| compound | symmetry | method | remark | transverse speed of sound in a polycrystal [km/s] | elastic Debye temperature [K] |
|---|---|---|---|---|---|
| NaCs5H4F2 | Cmmm, #65 | DFT (PBEsol) | - | 1.367 | 150.1 |
| NaAlS2 | C2 | DFT (PBEsol) | - | 1.873 | 196.0 |
| Rb2IBrF2 | Cmcm | PET-MAD-S 1.6 (machine-learned potential) | - | 1.442 | 157.8 |
| BiLi5F8 | C2/m, #12 | DFT (PBEsol) | doubtful: it relaxed to a cell whose proportions differ from the given one's by over 8% | 2.230 | 330.0 |
| Pb2SnCa3Te6 | C2/m, #12 | PET-OMat-S (machine-learned potential) | - | 1.930 | 197.9 |
| Co6RhPd3 | Amm2, #38 | PET-OMat-S (machine-learned potential) | - | 2.843 | 405.7 |
| Y2Se3 | C2/m, #12 | DFT (PBEsol) | - | 2.409 | 262.5 |
| CdZn3La2 | P-6m2, #187 | HSE06 hybrid DFT | - | 1.829 | 210.1 |
| InCd2LiTe2Se2 | Fmm2, #42 | optB88-vdW | - | 1.594 | 168.4 |
| Ca3Te2Se | Immm | HSE06 hybrid DFT | - | 2.599 | 274.8 |
| Zn3CdTe3S | Amm2, #38 | PET-MAD-S 1.6 (machine-learned potential) | - | 1.949 | 214.7 |
| Au2TeS3 | Cc | r2SCAN meta-GGA | - | 0.976 | 110.4 |
| In3Co2Nb3 | P-62m, #189 | DFT (PBEsol) | - | 2.807 | 364.8 |
| AlAgSiTeSe3 | P1, #1 | DFT (PBEsol) | - | 1.999 | 225.7 |
| Cd4Te3O | P-43m, #215 | PET-OMat-S (machine-learned potential) | - | 1.379 | 148.5 |
| LaYCu2In6 | Amm2 | PET-MAD-S 1.6 (machine-learned potential) | - | 2.060 | 241.1 |